Simulation summary

When the ligand transfer F* + HI → I* + HF, which hands I to a top Hf atom (originally bonded to 5 F and 1 O) on amorphous HfO2 with 6.7 F per nm² (1.19 nm² cell) is calculated with HSE06-D3(BJ)//r²SCAN+rVV10 (remark: r2SCAN+rVV10 missed its lab check on barriers; a more strongly bound state lies off this path; one patch of a glass that a learned potential made; the barrier may be largely the molecule's release from another site; the saddle covers only part of the step; the surface is metastable, as it has a lower form), the overall activation energy with desorption included, taken as the largest climb from any state to a later one is 0.77 eV.

When the reaction O-SiH3* + OH → O-SiH2(OH)* + H (ligand's substitution by a radical; following O-H* + SiH3(NiPr2) → O-SiH3* + HNiPr2; the grafted Si is bonded to one O of the surface) on SiO$_{2}$(101) (α-cristobalite, 4.9 single silanols/nm²) (1.63 nm² cell) is calculated with rev-vdW-DF2//r²SCAN+rVV10 (remark: not checked against measurements; no saddle was found), the effective barrier with desorption included (largest climb from any state to a later one along the reaction path) is 0.09 eV.

When the etch step *RuO2 + *F → RuO2F(g) (the Ru is an adatom, and takes F from the terrace) on Ru(10$\bar{1}$0) with 9.8 F/nm² on the terrace (0.92 nm² cell) is calculated with RPBE//r²SCAN+rVV10 (remark: not checked against measurements; its electronic state is in doubt; r2SCAN+rVV10's magnetism here may be an artefact; the open-shell product is less sure), the overall activation energy with desorption included, taken as the largest climb from any state to a later one is 1.98 eV.

When inward diffusion of N at the Si/Ti-terminated C54-TiSi2(131) surface (axes a < b < c, 1.4 N atoms/nm², from its most stable site on the surface to that up to 2.15 Å deep) is calculated with r²SCAN+rVV10 on rescaled rev-vdW-DF2 geometries (remark: not checked against measurements), the overall electronic energy barrier (w/o ZPVE) is 1.50 eV.